formula, symmetry, system, functional, remark, impurity–vacancy binding energy (positive if attractive) [eV]
CoSi2, Fm-3m, "Sc diffusing by the vacancy mechanism, starting from an Sc_Co–V_Co pair, whose minimum-energy arrangement puts Sc on the Si sublattice", optB86b-vdW on r²SCAN geometries, not checked against measurements; the host rearranges differently round the pair and the lone vacancy, 1.47
NiSi, Pnma, "Sb diffusing by the vacancy mechanism, Si-substitutional, in a pair with V_Si, axes chosen so that c > a > b", RPBE on r²SCAN geometries, not checked against measurements, 0.50
NbC, Fm-3m, "Zr migration by the vacancy mechanism, on Nb's site, paired with a vacancy of Nb", optB86b-vdW on r²SCAN geometries, not checked against measurements, -0.04
TaN, P-62m, "Cd diffusing by the vacancy mechanism, on the Ta sublattice, in a pair with one Ta vacancy", PBEsol on r²SCAN geometries, not checked against measurements; may not be converged with the cell's size, 0.22
ZrC, Fm-3m, "Sc diffusing by the vacancy mechanism, on the Zr sublattice, in a pair with one Zr vacancy", RPBE on r²SCAN geometries, not checked against measurements, 0.84
WC, P-6m2, "Fe migration by the vacancy mechanism, on W's site, paired with a vacancy of W", RPBE on r²SCAN geometries, not checked against measurements, 0.06
Ni2Si, Pnma, "Pd migration by the vacancy mechanism, on Ni's site, paired with a vacancy of Ni, axes b < a < c", DFT (r2SCAN), not checked against measurements, 0.18
RuTi, Pm-3m, "Nb diffusing by the vacancy mechanism, on the Ti sublattice, in a pair with one Ti vacancy", DFT (r2SCAN), not checked against measurements, 0.25
Nb2N, P-31m, "Au diffusing by the vacancy mechanism, on the Nb sublattice, in a pair with one Nb vacancy", DFT (r2SCAN), not checked against measurements, 0.59
Ti5Si3, P63/mcm, "Y migration by the vacancy mechanism, on Ti's site, paired with a vacancy of Ti", PBEsol on r²SCAN geometries, not checked against measurements, 0.05
MoSi2, I4/mmm, "Ca diffusing by the vacancy mechanism, on the Si sublattice, in a pair with one Si vacancy", RPBE on r²SCAN geometries, not checked against measurements; may not be converged with the cell's size, 0.90
AuAl2, Fm-3m, "Mg diffusing by the vacancy mechanism, on the Al sublattice, in a pair with one Al vacancy", DFT (r2SCAN), not checked against measurements, 0.11
W2C, P-31m, "Bi diffusing by the vacancy mechanism, on the W sublattice, in a pair with one W vacancy", DFT (r2SCAN), not checked against measurements; the host rearranges differently round the pair and the lone vacancy, 2.47
RhAl, Pm-3m, "Fe diffusing by the vacancy mechanism, on the Rh sublattice, in a pair with one Rh vacancy", PBEsol on r²SCAN geometries, not checked against measurements, -0.08
TiSi, Pnma, "Zn diffusing by the vacancy mechanism, Si-site substitution plus Si vacancy, b < c < a cell convention", RPBE on r²SCAN geometries, not checked against measurements, -0.04
TiSi2, Fddd, "Be diffusing by the vacancy mechanism, substitutional on the Si site, paired with V_Si, lattice parameters a < b < c", RPBE on r²SCAN geometries, not checked against measurements, 0.01